According to SevenNet-l3i5 (machine-learned potential), Li4SeO5 (001) (No. 15) (11.6 Å thick film) has a γ_surf of 0.58 J/m².
At the DFT-HSE06 level, Ba8Au2P (110) (No. 12) (15.9 Å thick film) (remark: doubtful: it includes the strain energy of another functional's geometry) shows a γ_surf of 0.35 J/m².
According to DFT-PBEsol, the (110) surface of ScNi2Zn (P4/mmm) (11.0 Å film) has a γ_surf of 1.42 J/m².
According to MACE-MPA-0 (machine-learned potential), lithium chloride (101) (No. 136) (10.1 Å thick film) has a γ_surf of 0.23 J/m².